{"compound": "Er3Ni6Sn5 intermetallic", "space_group": "No. 71", "method": "r²SCAN", "volume [Å³ per atom]": 17.9}
{"compound": "sodium zinc phosphide (NaZn4P3)", "space_group": "No. 166", "method": "HSE", "ΔHf [eV/atom]": -0.38}